DFT-r2SCAN run on excess Ag atom in non-crystalline Zn2SiO4, charge +1, Fermi level at mid-gap, mean over cells' lowest sites (remark: not checked against measurements; a learned potential made the glass; the glass settled further in some cells) finished: formation energy in the Ag-rich limit (bulk Ag reference) = 0.34 eV, E_sol (ref. free Ag atom) = -2.53 eV